Simulation summary

[r2SCAN+rVV10] Pd(111) + 11.4 H/nm² (adsorbed on the bare surface), reaction 1/2 H2(g) → H(surface), 0.79 nm² cell (remark: this method missed its lab check; r2SCAN+rVV10's magnetism here may be an artefact): mean ΔE_rxn from zero up to this coverage = -0.59 eV, mean energy change of the reaction on going from 7.6 nm⁻² to this coverage = -0.55 eV
[transition-state theory on r2SCAN+rVV10] clean Si0.5Ge0.5(001)-(2×1) surface, pseudomorphically strained to Si (−2.0% strain), reaction PH3(g) → PH2* + H* (dissociative adsorption) at the two atoms of one dimer (bare Ge and bare Ge), 2.36 nm² cell (remark: this method missed its lab check on barriers; one random arrangement of the alloy; the adsorbed state is at another site): log10 of the rate constant in s⁻¹ from the adsorbed state at 400 °C = 4.2, log10 of the rate constant in s⁻¹ from the adsorbed state at 600 °C = 6.1, log10 of the rate constant in s⁻¹ from the adsorbed state at 800 °C = 7.3, log10 of the rate constant in s⁻¹ from the adsorbed state at 1000 °C = 8.2
[LAK on r2SCAN geometries] Ge:Al (Fd-3m, [Al] = 6.8×10²⁰ cm⁻³, 1.56% of Ge sites), periodic array of neutral dopants, at the undoped r2SCAN lattice, no spin-orbit coupling, conduction band edge taken at L (remark: not checked against measurements): dopant scattering strength for holes 0.38 eV from the band edge at scattering vector 0.55 Å⁻¹, as rms matrix element times cell volume = 47 eV Å³
[hybrid DFT (HSE06)] N on O's site in amorphous InGaZnO4 (cooled at 3 K/ps), at an O site originally bonded to Ga at 1.84 Å, Ga at 1.86 Å, In at 2.20 Å (remark: a learned potential made the glass; not checked against measurements, and a related check on crystals missed; a single hole may be bound too weakly; one site in one model; includes a lasting rearrangement of the glass): effective electron–electron correlation energy U = 0.00 eV
[r2SCAN molecular dynamics] SiO2, recoiling O atom, α-quartz structure, bonded to 2 Si, 180-atom cell at 0 K, kicked about 3° off the line of one of its bonds, away from that neighbour, 43° from pointing at a bonded neighbour, 109° from the c axis, on a line that passes 1.1 Å from the Si atom 1.2 Å ahead, one trajectory after a recoil of 18.8 eV: PKA displacement magnitude Δr(t = 29.12 fs) = 2.31 Å, PKA displacement magnitude Δr(t = 41.32 fs) = 2.63 Å, PKA displacement magnitude Δr(t = 62.85 fs) = 2.68 Å, PKA displacement magnitude Δr(t = 94.82 fs) = 2.51 Å, PKA displacement magnitude Δr(t = 141.58 fs) = 2.35 Å, PKA displacement magnitude Δr(t = 211.02 fs) = 1.98 Å
[DFT (PBEsol)] bcc-W(110)/O/fcc-Cu(111) heterostructure with oxygen at an areal density of 3 atoms/nm², listed from the bottom up, matched at 14:18 surface cells, strained by up to 1.3%, each crystal's close-packed rows turned from the last one's by 6° (remark: the same calculation in r2SCAN missed its lab check; an idealized interface): work of separation at the weakest cut = 2.76 J/m2
[r2SCAN+rVV10//rev-vdW-DF2] CH3CH2C(O)CHCHCHCH(ads) → CH3CH2C(O)CHCHCHC(ads) + H(ads) on the Ru(0001) surface (remark: the same calculation in rev-vdW-DF2 missed its lab check): activation energy from the adsorbed reactant = 0.36 eV
[DFT (r2SCAN)] 4H-SiC (space group P63mc), Se on C's site, 4H polytype, hexagonal (h) C site, charge +2: smallest eigenvalue of the on-site force-constant matrix of Se = 21.9 eV/Å², intermediate principal value of the onsite force-constant tensor Φii of the selenium atom = 22.2 eV/Å², on-site spring constant k_max of selenium in the direction of greatest stiffness = 22.2 eV/Å²
[LC-ωPBE-D3(BJ)/SMD//B3LYP-D4] aqueous oxidation of the Si-H bond of Si(OSiH3)(SiH3)2-H (a cluster model of silicon's native oxide) by peracetic acid, 3 further explicit waters, etchant at 1 mol/L, multistep oxidation (remark: this method missed its lab check; the change with temperature is unreliable): log10(k_Eyring/s⁻¹) per bond at 80 °C with 1 mol/L etchant = -6.2
[hybrid DFT (HSE06)] m-HfO2, S substituting for O (S_O), on the O site with 3 Hf neighbours at a mean 2.08 Å, net spin 1 μB at charge +3 and 0 μB at charge +2 (remark: it has rearranged away from the named sites; one charge is never the lowest (negative U); such barriers missed their lab check, and real ones can be far lower): Eb (Marcus), electron capture, q = +3 = 2.32 eV
[r2SCAN+rVV10] F-terminated Si(100)-(2×1) (one F per dimer atom), etch step (*Si)2(*SiF)Si• + CH3Cl(g) → (*Si)2(*SiF)SiCl + CH3(g) (the dangling bond taking Cl from CH3Cl), 1.18 nm² cell (remark: not checked against measurements): E_ads = E(surface + reactant) − E(surface) − E(reactant) = -0.39 eV, reaction energy from separated reactants to separated products = -0.53 eV, energy change on forming the adsorbed products from the separated reactants = -0.63 eV, desorption energy of the gas-phase product = 0.11 eV
[rev-vdW-DF2//r2SCAN+rVV10] bare rutile TiO2(110), reaction Hf(NMe2)4 → Hf(NMe2)3* + NMe2* (dissociative adsorption), 1.15 nm² cell (remark: not checked against measurements; sensitive to the slab's thickness): E(product) − E(separated reactants) = -2.70 eV, product energy referenced to the separated reactants, at the energetically preferred site found = -3.57 eV
[harmonic transition-state theory on rev-vdW-DF2] reaction Ti(N(CH3)2)Cl2* → Ti(N(CH3)2)Cl* + Cl* on Al-terminated Al3Ti(110) (remark: this method missed its lab check on barriers; the program warned about an electronic state): log10 of the reverse rate constant in s⁻¹ at 300 °C, per site at unit coverages = 11.3
[rev-vdW-DF2] surface reaction AlH3Br(ads) + ScBr2(ads) → AlH2Br(ads) + ScHBr2(ads) on Al/Sc-terminated Al3Sc(111) (remark: further bonds break past the saddle): transition-state Al–H bond length for the bond being broken = 2.73 Å, H-Sc separation at the saddle point for the nascent bond = 2.08 Å, ν_imag of the transition state (magnitude, slab frozen) = 348 1/cm, transition-state net Bader charge of the adsorbate = -1.36 e, zero-point energy contribution to the forward activation barrier = -0.11 eV
[transition-state theory on optB88-vdW//r2SCAN+rVV10] clean Cu(111) surface, reaction Ru(tmm)(CO)3 → Ru(tmm)(CO)2* + CO* (Ru(tmm)(CO)3 = tricarbonyl(trimethylenemethane)ruthenium) at a full inhibitor layer of hexafluoroacetylacetone (enol) (bound by Hhfac → C5HO2F6* + ½ H2; 2.7 per nm²), less one molecule per cell,, 1.48 nm² cell, gas at 10 Pa (remark: not checked against measurements; the inhibitors move aside, over an unknown barrier; the product can fall back, so it assumes a further step that takes 1 s; with estimated vibrations): log10 of the site-normalized net reaction rate in s⁻¹ at 150 °C, with competing channels neglected = -1.2, log10 of the site-normalized net reaction rate in s⁻¹ at 250 °C, with competing channels neglected = -3.5, log10 of the site-normalized net reaction rate in s⁻¹ at 350 °C, with competing channels neglected = -5.0
[DD-r2SCAN] monoclinic ZrO2 (space group P21/c), F on O's site next to a vacancy of O, in its lowest form at each charge (remark: not checked against measurements): relaxation volume ΔV_rel of the +1 charge state, Fermi energy at the valence band edge = -1.5 Å3, relaxation volume for q = +1, EF at the CBM = -1.1 Å3, change in formation energy per unit tensile biaxial strain in the (001) plane for charge state +1 with the Fermi level at the valence band maximum = 13 meV/%, linear coefficient of E_f(ε) for uniaxial stress in the [100] direction, ε > 0 in tension, charge state +1, εF at the VBM = 32 meV/%
[PBE0-D3(BJ)/SMD//B3LYP-D4 with 12 explicit outer waters] aqueous half-reaction [CuBr(H2O)4]⁺ + e⁻ ⇌ [CuBr(H2O)3] + H2O (remark: the method's mean absolute error on like measurements is 0.19 V): E⁰ vs. standard hydrogen electrode = 0.46 V
[transition-state theory on RPBE//r2SCAN+rVV10] α-phase Al2O3(0001) surface after hydroxylation, with an areal density of bridging OH of 15.3 nm⁻², reaction O-H* + O-HfCl3* → (O)2HfCl2* + HCl (later ligand exchange; following O-H* + HfCl4 → O-HfCl3* + HCl; the grafted Hf is bonded to one O and two OH of the surface), 1.37 nm² cell (remark: r2SCAN+rVV10 missed its lab check on barriers; a lower path may exist; the products lie above the transition state): log10 of k in 1/s for the activated step at a temperature of 100 °C = -8.5, log10 of k in 1/s for the activated step at a temperature of 200 °C = -4.0, log10 of k in 1/s for the activated step at a temperature of 300 °C = -1.1, log10 of k in 1/s for the activated step at a temperature of 400 °C = 1.0
[rev-vdW-DF2] Mo(cyclo[CCHCHCHCHCH])/Mo(321): net adsorbate charge (Bader partitioning of the electron density) = -1.11 e, change in work function due to adsorption of one adsorbate per 1.11 nm² = -0.37 eV, top harmonic vibrational frequency of the adsorbed species = 3064 1/cm
[r2SCAN with HSE06 band edges] sellaite (MgF2), N substituting for F (N_F) (remark: such peaks were too low in GaN): peak photon energy emitted if hole capture by the -1 charge state is radiative = 4.52 eV
[DFT (r2SCAN)] W (space group Pm-3n), H in an interstitial position (H_i), another low site, H next to 4 W, 1.75 Å from the nearest ideal W site (remark: rough, from a coarse k-mesh): trace of the relaxation volume tensor = 2.6 Å3
[ωB97M-V//ωB97X-D3(BJ)] CF3⁺ + P + 2e⁻ fragmentation channel of gas-phase P(CF3) under electron ionization (remark: not checked against measurements): 0 K thermochemical threshold energy = 11.64 eV
[hybrid DFT (HSE06)] β-Si3N4, Al–vacancy complex (Al_Si–V_N), in its lowest form at each charge (remark: the supercell may bias an open shell's anisotropy; not checked against measurements): P_min (q = -1, EF at VBM), lowest principal value of the elastic dipole tensor Pij (P > 0 for expansion) = -4.7 eV, intermediate principal value of the elastic dipole tensor (positive = expansive) for charge state -1, Fermi level at the VBM = 4.0 eV, highest principal component of the elastic dipole tensor, P_max (charge state -1, Fermi level at the valence band maximum, positive for expansion of the host) = 9.5 eV
[r2SCAN+rVV10] Ir(111) surface with a 1/4 ML (2×2) oxygen overlayer in fcc hollow sites, surface Ir atom (bonded to 9 Ir, and to Xe of the adsorbate; 1.2 Å below the adsorbate-free surface's top heavy atom) beside reacted XeF2 (split into Xe (on Ir) and 2 × F (on Ir)), coverage 0.98 per nm² (remark: other products may be lower): shortest Ir–Ir bond length = 2.70 Å, largest bond length d(Ir–Ir) = 2.72 Å, Ir(surface)-Xe(adsorbate) bond distance = 3.05 Å
[B3LYP-D4/C-PCM] HF attack on a Si(OH)3-OSiH3 cluster representing SiO2 with Si–O bond rupture in aqueous medium, no further explicit waters, etchant at 1 mol/L, associative path (remark: this method missed its lab check): increase in Gibbs energy at 25 °C across the pair of points setting the barrier in ωB97M-V = 102.9 kJ/mol
[DFT (r2SCAN)] +2 charge state of the peroxide created when holes self-trap in amorphous Ga2O3, charge +2, as a peroxide ion, with O bonded to Ga at 1.86 Å, Ga at 2.01 Å, and O bonded to Ga at 1.85 Å, Ga at 2.27 Å (remark: a learned potential made the glass): distance between the two bonded oxygen atoms = 1.482 Å, highest harmonic frequency from a partial Hessian of the defect atoms only = 904 1/cm, Bader charge averaged over those O atoms = -0.71 e
[detailed balance with unit sticking on RPBE//rev-vdW-DF2] adsorbed AlF3 on Al-terminated RuAl(100) (remark: the same calculation in rev-vdW-DF2 missed its lab check on binding energies): log10 of the desorption rate constant in s⁻¹ at 200 °C = -4.8, log10 of the desorption rate constant in s⁻¹ at 300 °C = -1.0, log10 of the desorption rate constant in s⁻¹ at 400 °C = 1.6
[r2SCAN+rVV10 with HSE06 band edges] 2H-MoTe2, Ta substituting for Mo (Ta_Mo) (remark: this method missed its lab check): highest stable charge state = 0.00 e, lowest stable charge state q = -1 e
[PBE0-D3(BJ)/SMD//B3LYP-D4] Si-O bond breaking by HF(aq) plus H3O⁺(aq) in SiO2 modeled as a Si(OSiH3)(OH)2-OSiH3 cluster, 3 further explicit waters, etchant at 1 mol/L, its parts already together, associative path (remark: this method missed its lab check): Gibbs free energy of the reactant complex relative to the separated reactants at 25 °C = 27.1 kJ/mol, Gibbs energy change at 25 °C on going from the separated reactants to transition state 1 (Si-F formation accompanied by 3 H transfers) = 72.6 kJ/mol, free energy of intermediate 1 (adduct) at 25 °C with respect to the separated reactants = 26.8 kJ/mol, free energy of the hydrogen-transfer transition state TS2 with respect to the isolated reactants at 25 °C = 55.5 kJ/mol, free energy of intermediate 2 (an adduct) with respect to the isolated reactants at 25 °C = 48.4 kJ/mol, ΔG(separated reactants → H-transfer TS3) at 25 °C = 47.9 kJ/mol